First-principles data

formula & space group & case & theory & remark & result \\
\hline
dissociation of an isolated CrOCl$_2$ molecule into CrCl$_2$ and O⁻ upon capture of a free electron & - & - & CCSD(T)//ωB97X-D3(BJ) & not checked against measurements; some of this molecule's thresholds have a large triples correction & reaction threshold energy from thermochemistry at 0 K 3.62 eV \\
amorphous SiO2 with 4.1 OH per nm² & - & C atom (in a molecule with no bond to the surface; bonded to 3 H and N; one of 6 alike) of intact adsorbed ZrCp(NMe2)3, coverage 0.69 per nm² & r2SCAN on r2SCAN+rVV10 geometries & one small patch, and a learned potential made the glass; the surface is metastable, as it has a lower form; at best metastable, as a reacted form is lower & ground-state q$_{Bader}$(C) 0.44 e; atoms-in-molecules (AIM) charge on C with the core vacancy present and its charge counted -0.74 e; Bader electron gain ΔN of the adsorbate in response to core ionization (overestimates the transferred charge) 0.05; difference between the highest and lowest initial-state C 1s shifts of like atoms 0.30 eV \\
ferroelectric orthorhombic HfO$_2$ & - & B$_\text{i}$ & r2SCAN with HSE06 band edges & a lower state may be missing & most positive thermodynamically stable charge state 3 e; lower end of the stable charge-state range -1 e \\
a-SiCN:H (21 at.% H, Si$_{46}$N$_{32}$C$_{26}$H$_{28}$) & - & one NH3 molecule, at one cell's lowest site, centred 1.89 Å from the nearest atom of the undisturbed glass, closest contact H to H 1.30 Å & rev-vdW-DF2 on r2SCAN+rVV10 geometries & not checked against measurements; the glass is a bond-switching model; bonds of the glass change; for the intact gas, which may also react with the glass & solution energy E$_{sol}$ (gas-phase reference, negative = bound) -0.44 eV \\
(100) silicon substrate, originally bare with buckled dimers in a p(2×2) pattern, that has taken up 8.5 × 10¹⁴ F atoms cm⁻² & - & recoil ejection of F from the surface, kick along the outward normal to the F atom, which has 1 F-Si bond to the surface and is outermost, 1.18 nm² cell at 0 K & RPBE on r2SCAN geometries & the same calculation in r2SCAN missed its lab check on differences between elements' cohesive energies & E$_{removal}$ (neutral F to infinite separation, unrelaxed) 5.47 eV \\
(0001) surface of ruthenium with every fcc hollow occupied by one hydrogen atom & - & surface Ru atom (bonded to 2 H and 9 Ru; level with the adsorbate-free surface's top heavy atom; one of 3 alike) beside reacted atomic F (turned into HF (with H from the slab, with no bond to the surface)), coverage 0.99 per nm² & r2SCAN+rVV10 & other products may be lower & length of the Ru–H bond 1.88 Å; minimum Ru–Ru bond length 2.60 Å; largest bond length d(Ru–Ru) 2.72 Å \\
NbC & Fm-3m & (211) surface, 15.6 Å slab, relaxed in the 1×1 cell, a cut that shares one atomic plane's atoms between the two sides, with C outermost on one side and Nb on the other, on the side cut with Nb outermost, for the outermost Nb atom & r2SCAN & may depend on the slab's thickness; r2SCAN probably overstates the clean faces' magnetism & out-of-plane displacement Δz from the bulk site (positive outward) -0.20 Å; lateral displacement relative to the bulk-terminated position 0.04 Å; net Bader charge 1.15 e; shortest niobium-carbon distance 2.095 Å \\
the reaction Ir(cyclo[CCH2CH2CHCHCH2CH2CH])* → Ir* + cyclo[CCH2CH2CHCHCH2CH2CH]* on Si-terminated IrSi(011) (axes b < a < c) & - & - & harmonic transition-state theory on rev-vdW-DF2 & this method missed its lab check on barriers; only an estimate, as no saddle converged & log₁₀ of the forward rate constant k$_f$ (s⁻¹) at 200 °C -6.6; log₁₀ of the forward rate constant k$_f$ (s⁻¹) at 300 °C -2.9; log₁₀ of the forward rate constant k$_f$ (s⁻¹) at 400 °C -0.3; log10(k$_{rev}$/s⁻¹) at 300 °C, per site at unit coverages 11.2 \\
reaction Ta(N(CH3)2)4(NH)* → Ta(N(CH3)2)3(NH)* + N(CH3)2* on N-terminated ε-TaN(10-11) & - & - & RPBE//rev-vdW-DF2 & no saddle, as the path falls straight to the products & barrier along the proposed path, relative to the adsorbed reactant 0.05 eV \\
a free-standing (010) film of 3 cation layers cut from polar orthorhombic (Pca21) ZrO2 & - & polar axis c, bare & one-shot HSE06 on r2SCAN+rVV10 orbitals and geometries & this method missed its lab check; it may have no barrier to the lower form; only metastable; the k-mesh can miss a band edge & ionization energy (IE) from the bulk VBM to the higher of the two faces' vacuum levels 8.54 eV; E$_{vac}$ − E$_{VBM}$(bulk) on the side with the lower vacuum level 8.22 eV \\
dissociative attachment process e + CF$_3$CH$_2$I → I + CF$_3$CH$_2$⁻ in the gas phase & - & parent molecule: 1,1,1-trifluoro-2-iodoethane & CCSD(T)//ωB97X-D3(BJ) & not checked against measurements & reaction threshold energy from thermochemistry at 0 K 0.87 eV \\
the aqueous cleavage of the Ge-Ge bond of GeH(GeH3)2-GeH3 (a cluster model of germanium) by HF2⁻ & - & 3 further explicit waters, etchant at 1 mol/L, direct path with no adduct & LC-ωPBE-D3(BJ)/SMD//B3LYP-D4 & this method missed its lab check; the change with temperature is unreliable; ωB97M-V's barriers for Ge and SiGe are far above those from measured etch rates & log₁₀(k$_{TST}$/s⁻¹) per bond (80 °C, [etchant] = 1 M) -14.7 \\
GaSb & F$\bar{4}$3m, #216 & substitutional Sn on the Sb sublattice at an anti-phase boundary on (110), charge -1, relative to its site in the bulk & PBEsol on rescaled r2SCAN geometries (VASP) & not checked against measurements & site energy ΔE with a coordination shell of 3 Ga and 1 Sb, 1.2 Å from the central plane of the planar defect -0.192 eV; segregation energy at a site with 4 gallium neighbours, 3.2 Å from the fault centre 0.019 eV \\
gaseous Ru(C10H18N2P)2(nbd) (C10H18N2P has SMILES CC(C)(C)c1n[n-]c(C(C)(C)C)p1) & - & from the crystal with space group P-1, 2 formula units per primitive cell, an ordered model of a disordered crystal & r2SCAN on an unrelaxed geometry taken from a crystal & - & energy of the S = 1 state relative to the S = 0 state 153 kJ/mol \\
2H-WS2 & P63/mmc & C on S's site next to a vacancy of W, 2H polytype, at the measured lattice, charge -2, atom: W with 1 C at 2.25 Å and 5 S at 2.37 to 2.49 Å, 2.2 Å from the defect & r2SCAN ΔSCF & such values missed their lab check, which had only other elements & W 4f core-level binding energy shift from the defect-free crystal -0.91 eV; initial-state contribution to the W 4f core-level shift relative to the perfect crystal -0.80 eV; final-state relaxation contribution to the W 4f BE shift from the perfect-lattice value -0.11 eV \\
an isolated pair of neutral H and In atoms & - & lowest electronic state found, relative to the separate atoms & scalar-relativistic r2SCAN & not checked against measurements & interatomic potential at 1.2 Å 1.752 eV; interatomic potential at 1.3 Å -0.030 eV; interatomic potential at 1.4 Å -1.188 eV \\
CHCHCCHCHC adsorbed on Ni(111) & - & - & RPBE//rev-vdW-DF2 & the same calculation in rev-vdW-DF2 missed its lab check & E$_{form}$ using CH$_4$ gas and H$_2$ gas as references 8.90 eV \\
zincblende AlN with 4.17% of the cations replaced by Ti and 4.17% of the anions by C & - & stress-free, one quasi-random Al46Ti2C2N46 cell & r2SCAN+rVV10 & not checked against measurements & total energy difference with respect to the wurtzite phase 50.1 meV per formula unit \\
gas-phase dissociative ionization e⁻ + Ga(C5Me5)Me → GaMe⁺ + C5Me5 + 2 e⁻ & - & - & PBE0-D3(BJ)//ωB97X-D3(BJ) & not checked against measurements & reaction threshold energy from thermochemistry at 0 K 8.82 eV \\
amorphous InGaZnO_x (In/Ga/Zn molar ratio 3/1/1) & - & O atom (bonded to 2 In and 2 Ga; 3.75 Å from the defect) at interstitial H (charge -1; as a hydroxyl; nearest metals In at 2.7 Å, In at 2.7 Å, In at 3.0 Å, In at 3.3 Å and In at 3.5 Å) & r2SCAN & not checked against measurements; a learned potential made the glass; it may ionize in a larger cell; metals trap two of the electrons, and in HSE06 such forms are almost never as stable as charge +1; without the cell's charged background, about 0.2 eV higher per unit of positive charge; with the core hole its sign may differ & initial-state ΔBE(O 1s) vs. the O mean in the defect-free film -0.07 eV; initial-state contribution to the O 1s binding energy shift, referenced to the same atom with no defect present -0.03 eV \\
metathesis reaction HfCl$_4$ + Al(CH$_3$)$_3$ → Hf(CH$_3$)Cl$_3$ + Al(CH$_3$)$_2$Cl in the gas phase & - & - & collision-limit rate theory on CCSD(T)//ωB97X-D3(BJ) & not checked against measurements; no saddle was found, and the real rate may be far lower & upper limit to log₁₀ k at 100 °C (high-pressure limit, k in cm³ molecule⁻¹ s⁻¹) -10.3; upper limit to log₁₀ k at 200 °C (high-pressure limit, k in cm³ molecule⁻¹ s⁻¹) -9.9; upper limit to log₁₀ k at 300 °C (high-pressure limit, k in cm³ molecule⁻¹ s⁻¹) -9.7; upper limit to log₁₀ k at 400 °C (high-pressure limit, k in cm³ molecule⁻¹ s⁻¹) -9.6 \\
α-Si$_3$N$_4$ & P31c, #159 & Re$_\text{Si}$, on the 6c site with 4 N neighbours at a mean 1.74 Å & DD-RSH-CAM & - & minimum Re–N interatomic distance in charge state +3 1.79 Å; displacement of Re from the lattice site in charge state +3 0.08 Å; minimum Re–N interatomic distance in charge state +2 1.83 Å; displacement of Re from the lattice site in charge state +2 0.15 Å; minimum Re–N interatomic distance in charge state +1 1.86 Å; displacement of Re from the lattice site in charge state +1 0.23 Å \\
aqueous SiF$_3$-GeH$_3$ + HF reaction (Si–Ge cleavage, SiGe cluster model) & - & 3 further explicit waters, etchant at 1 mol/L, associative path & LC-ωPBE-D3(BJ)/SMD//B3LYP-D4 & this method missed its lab check; a lower path may exist; ωB97M-V's barriers for Ge and SiGe are far above those from measured etch rates & effective activation Gibbs energy at 25 °C (maximum rise above the lowest preceding minimum, reactants included) 108.8 kJ mol⁻¹; log₁₀(k$_{TST}$/s⁻¹) per bond (25 °C, [etchant] = 1 M) -6.3 \\
Ta at the coincidence interface of Ru(0001) with Si-terminated 3C-SiC(111) & - & one solute atom per 0.76 nm², matched at 4:3 surface cells, rotated by 30°, SiC strained by 1.4% and 1.4% & RPBE & the same calculation in r2SCAN missed its lab check; an idealized interface, with no sites tried inside the SiC; a lower, rearranged form on a fracture surface isn't counted; includes a transfer of charge that parted faces wouldn't have & solute-induced change in the work of separation per solute atom in the Rice-Wang model, solute on the SiC side after fracture (negative = embrittling) 2.77 eV \\
one Y atom on free-standing monolayer 1H-NbS2 with two S vacancies, one in each face and as close as they can be & - & at the transition state for passing through & rev-vdW-DF2 & - & deformation energy of the sheet 3.21 eV \\
amorphous Si$_{42}$C$_{10}$O$_{64}$ cell representing H-free SiOC with 9 at.% C & - & one N2 molecule & r2SCAN on r2SCAN+rVV10 geometries & not checked against measurements; the glass is a bond-switching model; for the intact gas, which may also react with the glass; in some cells the top is approximate, as no saddle converged & median of E$_{TS}$ − E$_{gas}$ for permeation over 5 cells (TS: highest point of the easiest path through the glass, gas: free-gas reference state) 0.86 eV; 5-cell median of the bottleneck energy on the easiest diffusion path through the glass, relative to the most stable site 0.95 eV \\
pristine molybdenum (110) substrate & - & O atom (bonded to C and Si, and to Mo of the surface) of intact adsorbed SiMe3(OEt), coverage 0.89 per nm² & r2SCAN on r2SCAN+rVV10 geometries & - & ground-state q$_{Bader}$(O) -1.39 e; atoms-in-molecules (AIM) charge on O with the core vacancy present and its charge counted -0.83 e; Bader electron gain ΔN of the adsorbate in response to core ionization (overestimates the transferred charge) 0.36 \\
anatase TiO2 & - & (001) film at +2% biaxial strain, space group I41/amd, the ideal anatase cell's axes a ≤ b & PBEsol & not checked against measurements & cell length a 3.845 Å; unit cell parameter b 3.845 Å; unit-cell dimension c 9.288 Å; cell volume per formula unit 34.33 Å³ \\
surface reaction MoCl$_2$_ads + H_ads → MoCl_ads + HCl_ads on Si-terminated tetragonal MoSi$_2$(112) & - & - & rev-vdW-DF2 & this method missed its lab check & activation energy relative to the separately adsorbed reactants 1.74 eV \\
aqueous half-reaction [CoCl3(H2O)3] + e⁻ ⇌ [CoCl3(H2O)3]⁻ & - & - & r2SCAN-D4/SMD//B3LYP-D4 with no outer waters and a literature proton hydration energy & the same calculation in ωB97M-V/SMD missed its lab check; the method's mean absolute error on like measurements is 0.26 V & standard potential E° vs. SHE 1.06 V \\
gas-phase ion-pair formation e⁻ + SnCl4(PMe3) → SnCl4⁻ + PMe3⁺ + e⁻ & - & - & r2SCAN-D4//ωB97X-D3(BJ) & not checked against measurements & reaction threshold energy from thermochemistry at 0 K 5.91 eV \\
CF$_2$ adsorption on clean P4_2/mnm SnO$_2$(110) & - & coverage 0.78 per nm², intact & RPBE-D3//r2SCAN+rVV10 & not checked against measurements; electrons probably enter the slab's conduction band, so it's sensitive to the cell and method; a lower structure may have been missed; depends on the slab's thickness; a bond of the surface opens & adsorption energy (negative if bound) -2.76 eV \\